the reaction Zr(CH3CH(CH2)CH3)I3* → Zr(CH3C(CH2)CH3)I3* + H* on Al-terminated D023-ZrAl3(110)
functional: optB88-vdW//rev-vdW-DF2
remark: the same calculation in rev-vdW-DF2 missed its lab check; the barrier may be too low, as DFT didn't follow the whole path
Ea from the adsorbed reactant: 0.54 eV

H out-diffusion at the Pd(111) surface, H adlayer of 15.1 atoms nm⁻² (9 per cell), least tightly bound atom moving from its most stable site in the top 2.15 Å back to the most stable site on the surface, others staying on the surface, no tunneling
functional: rev-vdW-DF2 + harmonic transition-state theory
remark: not checked against measurements
decadic logarithm of the 200 °C rate coefficient in s⁻¹: 10.3
decadic logarithm of the 300 °C rate coefficient in s⁻¹: 10.7
decadic logarithm of the 400 °C rate coefficient in s⁻¹: 10.9

the reaction HCHO* → HCO* + H* on Mo(110) precovered with 2.7 CH2CHCH2 per nm², 1.12 nm² cell
functional: RPBE//rev-vdW-DF2
remark: not checked against measurements
ΔE_rxn (species adsorbed separately): -0.59 eV

GaAs (F-43m) at a substitutional Tl doping level of 6.9×10²⁰ cm⁻³ (Ga-site dopant fraction x = 3.12%), periodically repeated neutral impurity with -43m point symmetry, at the pure host's r2SCAN lattice constants
functional: r²SCAN
remark: not checked against measurements
average first-shell distance around thallium: 2.626 Å
off-centre displacement of thallium: 0.00 Å
mean nearest-neighbour distance at the substitution site in the pristine host: 2.454 Å

the gas-phase protolysis SiH(N(CH3)2)3 + CH3OH → SiH(N(CH3)2)2(OCH3) + HN(CH3)2
functional: transition-state theory with Eckart tunneling on ωB97M-V//ωB97X-D3(BJ)
remark: this method missed its lab check on rates
log10 of the high-pressure-limit rate constant (cm³ molecule⁻¹ s⁻¹) at 100 °C: -23.8
log10 of the high-pressure-limit rate constant (cm³ molecule⁻¹ s⁻¹) at 200 °C: -22.0
log10 of the high-pressure-limit rate constant (cm³ molecule⁻¹ s⁻¹) at 300 °C: -20.8
log10 of the high-pressure-limit rate constant (cm³ molecule⁻¹ s⁻¹) at 400 °C: -19.9

amorphous In-Ga-Zn oxide (In:Ga:Zn = 2:1:3), Zn atom (bonded to 5 O; 2.56 Å from the defect) at interstitial H (charge +1; as a hydroxyl; nearest metals In at 2.4 Å, Zn at 2.4 Å, Zn at 2.5 Å, Zn at 2.6 Å and Zn at 2.7 Å)
functional: LAK on r²SCAN geometries
remark: such values missed their lab check; a learned potential made the glass
zinc-67 quadrupolar coupling C_Q: -7.5 MHz

bare (110) surface of rutile SnO2, recoil ejection of Sn from the surface, single trajectory, Sn bonded to 5 O atoms of the slab and 1.59 Å lower than the highest atom, given 16.08 eV of kinetic energy along the outward normal, 1.29 nm² supercell, T = 0 K
functional: r²SCAN molecular dynamics
height gained by the tin atom after 89.61 fs: 3.52 Å
height gained by the tin atom after 110.61 fs: 4.03 Å
height gained by the tin atom after 134.61 fs: 4.54 Å

α-Al2O3 (R-3c), complex of a C substitutional on Al and a Zn substitutional on Al (C_Al–Zn_Al), charge +2, spin 1, about C1 symmetry, nucleus: Zn with 5 O at 1.92 to 2.12 Å, part of the defect, 1.96 Å from the atom with the most spin
functional: PBEsol on HSE06 geometries
remark: the sign means little, as η is near 1
eQV_zz/h (⁶⁷Zn): -16.8 MHz

Si3≡C• hollow-site adatom near the SiO2/4H-SiC interface, polar faces, model 3, 0.5 Å into the amorphous SiO2 from interface 1, the Si face, (0001), of 4H-SiC against SiO2, total charge 0, reaction: C• + H2 → C-H + H
functional: RPBE
remark: one path at one site in one model; the reactants have a lower arrangement; no saddle lies above both ends; the same calculation in HSE06 missed its lab check
activation barrier in the forward direction: 0.00 eV

hydroxylated monoclinic HfO2(001), with 7.6 bridging OH per nm², reaction O-H* + (O)2SiCl2* → (O)3SiCl* + HCl (later ligand exchange; following O-H* + SiCl4 → O-SiCl3* + HCl and then O-H* + O-SiCl3* → (O)2SiCl2* + HCl; the grafted Si is bonded to three O of the surface), cell area 1.06 nm²
functional: r²SCAN+rVV10
change in zero-point energy on reaction to the separated products: -0.13 eV

gas-phase reaction Ta(CH3O)Br4 + CH3OH → Ta(CH3O)2Br3 + HBr
functional: PBE0-D3(BJ)//ωB97X-D3(BJ)
remark: the same calculation in ωB97M-V missed its lab check on transition metals' reaction enthalpies
reaction enthalpy ΔHr (298 K): -27.8 kJ/mol

gas-phase addition pathway from MoOCl3 + BCl3 to Mo(BCl2O)Cl4
functional: r²SCAN-D4//ωB97X-D3(BJ)
remark: not checked against measurements
transition-state enthalpy (298 K, doublet, step 2 of 2) relative to infinitely separated reactants: -27.1 kJ/mol